DFT results

DFT-HSE06 predicts that Bi4Pt4Zr2Hf (#121) has a theoretical band gap of 0.63 eV.

SevenNet-l3i5 (machine-learned potential) predicts that Ba2ScN4 (I4/mmm) (remark: without LO-TO splitting) has a highest zone-center phonon frequency of 498 cm-1.

rVV10 predicts that AlGa2Mn5 (#139) (remark: not the ground state) has a density of states within about 0.2 eV of the Fermi level of 0.715 states/eV per atom, a spin polarisation near the Fermi level of -26.73 %, a shear modulus (Hill average) of 67.05 GPa, a Young's modulus (Hill average) of 175.5 GPa, an elastic constant C11 of 216.5 GPa and an elastic constant C12 of 112.1 GPa.

MACE-MPA-0 (machine-learned potential) predicts that Nb2LaSi2C (#123) has a formation energy of -0.68 eV/atom.